DFT results

gas-phase reaction IrH(PF3)4 → IrH(PF3)3 + PF3 by ωB97M-V//PBE0-D3(BJ) (remark: not checked against measurements) => Gibbs energy of reaction at 700 K and 1 bar 27 kJ/mol